Calculated properties

the second intermediate in the aqueous cleavage of the Si-C bond of Si(OH)3-CH2SiH3 (a cluster model of SiC or SiCO) by HF with H3O⁺, 3 further explicit waters, etchant at 1 mol/L, its parts already together, dissociative path; at this point: with the bond broken and nothing in its place
functional: ωB97M-V/SMD//B3LYP-D4
IAO net charge q(Si) of the central atom: 1.93 e
charge of the departing C atom in the intrinsic atomic orbital basis: -0.89 e